Calculated properties

Compound, Space group, System, Theory, Result
calcite-type ScBO3, R-3c, "Ni_B defect, 1-in-8 replacement", DFT (PBEsol), lattice parameter a 4.816 Å; c lattice constant 15.22 Å; average distance from the dopant site to its 3 nearest neighbors 1.738 Å; ΔV_atom/V_atom 2.184 %
Li2Zn2PAs, R3m, -, DFT (PBE), lattice parameter a 4.146 Å; c lattice constant 20.30 Å; ρ_calc 4.129 g/cc; average nearest-neighbour interatomic distance 2.513 Å; minimum interatomic distance 2.484 Å
GaAl2P3 (gallium aluminum phosphide), P3m1, "Si_Ga defect, 1-in-4 replacement", DFT (PBEsol), lattice parameter a 3.861 Å; c lattice constant 9.355 Å; average distance from the dopant site to its 4 nearest neighbors 2.289 Å; ΔV_atom/V_atom -1.063 %
TaWSe4 (tantalum tungsten selenide), P-6m2, "Sc_Ta defect, 1-in-4 replacement", PBE+D3(BJ), lattice parameter a 3.389 Å; c lattice constant 12.51 Å; average distance from the dopant site to its 6 nearest neighbors 2.635 Å; ΔV_atom/V_atom 1.284 %
LiMnAsO4, I-4, -, DFT (PBE), lattice parameter a 4.979 Å; c lattice constant 7.952 Å; ρ_calc 3.383 g/cc; average nearest-neighbour interatomic distance 1.819 Å; minimum interatomic distance 1.727 Å
Mg-Zr-Tl compound Mg3Zr3Tl2, Amm2, "Nb_Zr defect (site 1 of 2), Nb doping level: 16.7%", DFT-LDA, lattice parameter a 4.806 Å; cell length b 6.609 Å; c lattice constant 10.42 Å; average distance from the dopant site to its 12 nearest neighbors 3.083 Å; ΔV_atom/V_atom -1.672 %
LaYAl2O6 (lanthanum yttrium aluminum oxide), Imm2, -, DFT (r2SCAN), lattice parameter a 5.297 Å; cell length b 7.481 Å; c lattice constant 5.318 Å
Pd-Ag compound PdAg2, C2/m, -, DFT (PBEsol), lattice parameter a 9.339 Å; cell length b 2.830 Å; c lattice constant 7.934 Å; ρ_calc 11.27 g/cc; average nearest-neighbour interatomic distance 2.793 Å; β (conventional cell) 115.1 degrees
HgInAlO4 (mercury indium aluminum oxide), Cm, -, DFT (PBE), lattice parameter a 5.799 Å; cell length b 3.348 Å; c lattice constant 9.531 Å; ρ_calc 7.450 g/cc; average nearest-neighbour interatomic distance 2.022 Å; mean bond length at the Hg site for 4-fold coordination 2.261 Å
Sr-Au compound SrAu2, P6/mmm, -, DFT (PBE), lattice parameter a 4.800 Å; c lattice constant 3.938 Å; ρ_calc 10.18 g/cc; average nearest-neighbour interatomic distance 2.980 Å; minimum interatomic distance 2.771 Å
SnGe2Se2Te, P3m1, -, DFT (PBE), lattice parameter a 4.152 Å; c lattice constant 10.80 Å; ρ_calc 5.662 g/cc; average nearest-neighbour interatomic distance 2.803 Å; mean bond length at the Se site for 3-fold coordination 2.783 Å
TiAu3, I4/mmm, -, DFT (PBE), lattice parameter a 4.260 Å; c lattice constant 7.648 Å; ρ_calc 15.28 g/cc; average nearest-neighbour interatomic distance 2.862 Å; minimum interatomic distance 2.862 Å